Calculations on rhombohedral BeZrO3 [R-3c] with r2SCAN meta-GGA yield a mean atomic volume of 10.7 Å3/atom.